First-principles data

| Formula | Case | Method | Remark | E_B(C 1s) (adsorbate-free surface E_vac = 0, calibrated to one experimental line) [eV] |
|---|---|---|---|---|
| dehydrated a-SiO2 surface carrying free OH groups (1.4 per nm²) alongside strained, exposed Si atoms | C atom (bonded to 3 H and Si; one of 3 alike) of intact adsorbed SiHMe3, coverage 0.69 per nm² | r²SCAN ΔSCF on r²SCAN+rVV10 geometries | its lab check passed, but had no case like this; one small patch, and a learned potential made the glass; the surface is metastable, as it has a lower form; at best metastable, as a reacted form is lower | 290.48 |